Calculated properties

crystal; case; method; displacement of F from the lattice site in charge state 0 [Å]
sinoite (disilicon dinitride oxide); F incorporated on the N sublattice (F_N); HSE06; 1.26